{"compound": "ScPO4", "space_group": "No. 82", "method": "GGA-PBE", "cell length a [Å]": 5.721, "c [Å]": 8.093}
{"compound": "HgZnTe2", "space_group": "No. 115", "system": "neutral Te vacancy, 32-atom simulation cell, with respect to the elemental phases", "method": "PET-OMat-S (machine-learned potential)", "E_form [eV]": 1.6}